Calculated properties

PbGa2Br8 (No. 12)
functional: r2SCAN+rVV10
electron band mass: 0.81 mₑ

Bi2MgO4 (No. 12)
functional: r2SCAN
electron band mass: 0.48 mₑ

Li6Po2Se (No. 139)
functional: r2SCAN
electron band mass: 0.39 mₑ

Tl2YGaCl6 (No. 148)
functional: r2SCAN+rVV10
electron band mass: 0.73 mₑ